{"compound": "Rb2PBr5", "space_group": "I4mm", "system": "(100) surface, 15.4 Å film", "method": "PET-OMat-S (machine-learned potential)", "surface energy [J/m²]": 0.1}
{"compound": "TaInO4(100) surface", "space_group": "Cmmm", "system": "13.5 Å film", "method": "r2SCAN", "surface energy [J/m²]": 2.2}
{"compound": "TiCaSb2(11-20) surface", "space_group": "R3m", "system": "6.0 Å film", "method": "PBEsol", "surface energy [J/m²]": 0.8}
{"compound": "Zn2CdS2Te(11-20) surface", "space_group": "P3m1", "system": "8.1 Å film", "method": "HSE06", "surface energy [J/m²]": 0.3}
{"compound": "AlCoIrMn(110) surface", "space_group": "F-43m", "system": "4.1 Å film", "method": "r2SCAN", "remark": "doubtful", "surface energy [J/m²]": 2.2}
{"compound": "VZnO3(100) surface", "space_group": "Pnma", "system": "5.1 Å film", "method": "r2SCAN", "surface energy [J/m²]": 1.0}
{"compound": "beta-Ni4Mo(100) surface", "system": "11.3 Å film", "method": "HSE06", "remark": "doubtful: it includes the strain energy of another functional's geometry", "surface energy [J/m²]": 2.9}
{"compound": "Ag2GeTe3", "space_group": "Cmc21", "system": "(110) surface, 19.8 Å film", "method": "HSE06", "surface energy [J/m²]": 0.2}
{"compound": "Ir4Mn(110) surface", "space_group": "I4/m", "system": "4.2 Å film", "method": "PBEsol", "remark": "not the ground state", "surface energy [J/m²]": 3.5}
{"compound": "Cd3Hg2S2Te3", "space_group": "R3m", "system": "(11-20) surface, 8.8 Å film", "method": "mBEEF", "remark": "doubtful: it includes the strain energy of another functional's geometry", "surface energy [J/m²]": 0.1}
{"compound": "ZnHg2S3(010) surface", "space_group": "Cmc21", "system": "10.5 Å film", "method": "optB88-vdW", "remark": "doubtful: it includes the strain energy of another functional's geometry", "surface energy [J/m²]": 0.4}
{"compound": "K5H4F", "space_group": "Immm", "system": "(100) surface, 7.8 Å film", "method": "PET-MAD-S 1.6 (machine-learned potential)", "surface energy [J/m²]": 0.4}